(010)-oriented Ca2PbSnO6 surface [P21/c, #14], 8.7 Å film by r2SCAN → surface formation energy 1.3 J m⁻²
(100)-oriented CaAu4Cd2 surface [I4/mmm, #139], 10.6 Å film by HSE06 (remark: doubtful: it includes the strain energy of another functional's geometry) → surface formation energy 1.0 J m⁻²
(110)-oriented LiGaO2 surface [I-42d, #122], 6.3 Å film by r2SCAN+D3(BJ)-ATM → surface formation energy 1.6 J m⁻²
(110)-oriented Heusler Rh2CuSn surface [Fm-3m, #225], 8.7 Å film by LDA (remark: doubtful: it includes the strain energy of another functional's geometry) → surface formation energy 2.0 J m⁻²
Ga2Al3PAs4 [Imm2], (010) surface, 8.0 Å film by r2SCAN → surface formation energy 0.8 J m⁻²
(010)-oriented ordered Sn0.75Ge0.25Se surface [P2/c, #13], 16.6 Å film by PBEsol → surface formation energy 0.3 J m⁻²
(010)-oriented Cr4Ni surface [Fmmm, #69], 7.7 Å film by MEAM (force field) → surface formation energy 2.1 J m⁻²
(010)-oriented Rb2Cu2ZrS4 surface [C2/m, #12], 7.6 Å film by SevenNet-l3i5 (machine-learned potential) → surface formation energy 0.3 J m⁻²
(10-10)-oriented CsSnBi surface [P63mc, #186], 11.9 Å film by PET-MAD-S 1.6 (machine-learned potential) → surface formation energy 0.4 J m⁻²
HfCoSi [Pnma], (001) surface, 3.5 Å film by PBEsol → surface formation energy 2.7 J m⁻²
(100)-oriented Ta4Mo surface [I4/m, #87], 14.6 Å film by r2SCAN+D3(BJ) → surface formation energy 3.5 J m⁻²
Pd4Au [Immm], (001) surface, 6.9 Å film by r2SCAN → surface formation energy 1.8 J m⁻²
RuIr [Pmma], (001) surface, 9.4 Å film by HISS (remark: doubtful: it includes the strain energy of another functional's geometry) → surface formation energy 3.3 J m⁻²
(10-10)-oriented Ti6AuAs2 surface [P-62m, #189], 18.2 Å film by HSE06 (remark: doubtful: it includes the strain energy of another functional's geometry) → surface formation energy 2.1 J m⁻²
(010)-oriented Au2Sn2Sb surface [Cmc21, #36], 12.6 Å film by PET-OMAD-S (machine-learned potential) → surface formation energy 0.5 J m⁻²
RuCo2Al [Fm-3m], (110) surface, 8.2 Å film by LDA (remark: doubtful: it includes the strain energy of another functional's geometry) → surface formation energy 2.4 J m⁻²
(110)-oriented Mg3Sc4Rh surface [P4/mmm, #123], 9.2 Å film by HSE06 (remark: doubtful: it includes the strain energy of another functional's geometry) → surface formation energy 1.2 J m⁻²
(100)-oriented EuGa2Al2 surface [I4/mmm, #139], 6.3 Å film by r2SCAN → surface formation energy 1.0 J m⁻²
Ba2Sr2Zn [I4/mmm], (101) surface, 12.1 Å film by PET-OMAD-S (machine-learned potential) → surface formation energy 0.4 J m⁻²
Pd4Cu5 [I4/mmm], (110) surface, 22.6 Å film by HSE06 (remark: doubtful: it includes the strain energy of another functional's geometry) → surface formation energy 1.4 J m⁻²
(100)-oriented BeZnGe2As4 surface [I-42m, #121], 13.8 Å film by HISS (remark: doubtful: it includes the strain energy of another functional's geometry) → surface formation energy 1.2 J m⁻²
(100)-oriented HfCo2B2 surface [I4/mmm, #139], 3.4 Å film by SevenNet-0 (machine-learned potential) → surface formation energy 2.5 J m⁻²
(110)-oriented antifluorite Mg2C surface, 3.8 Å film by PBEsol+D3(BJ) (remark: doubtful: it includes the strain energy of another functional's geometry) → surface formation energy 1.7 J m⁻²
(110)-oriented NiBi2 surface [Pa-3, #205], 9.2 Å film by PBEsol → surface formation energy 0.6 J m⁻²
PdZn3 [I4/mmm], (100) surface, 7.5 Å film by optB88-vdW (remark: doubtful: it includes the strain energy of another functional's geometry) → surface formation energy 1.2 J m⁻²
(11-20)-oriented RbMgIrCl6 surface [P312, #149], 12.5 Å film by PBEsol → surface formation energy 0.4 J m⁻²
(001)-oriented Hf2ZrCN2 surface [Immm, #71], 9.7 Å film by r2SCAN → surface formation energy 2.9 J m⁻²
(110)-oriented Mo2IrCo surface [P4/mmm, #123], 5.7 Å film by PBEsol → surface formation energy 3.4 J m⁻²
(001)-oriented Ti6C2O surface [P42/mnm, #136], 9.2 Å film by PBEsol → surface formation energy 3.3 J m⁻²
(10-10)-oriented MgZn5Se4Te2 surface [P31m, #157], 6.2 Å film by HSE06 → surface formation energy 0.3 J m⁻²
(010)-oriented HfNb2MoC4 surface [C2/m, #12], 4.7 Å film by HSE06 (remark: doubtful: it includes the strain energy of another functional's geometry) → surface formation energy 3.3 J m⁻²
(010)-oriented TaNbMoP3 surface [Amm2, #38], 4.9 Å film by r2SCAN+SOC (remark: doubtful: it includes the strain energy of another functional's geometry) → surface formation energy 2.4 J m⁻²